Q: What does ωB97X-D3(BJ) give for gaseous MoO2Cl(OH)⁺ (doublet, cation of: chloro(hydroxo)dioxomolybdenum)?
A: The max. bond angle O-Mo-O is 112 degrees.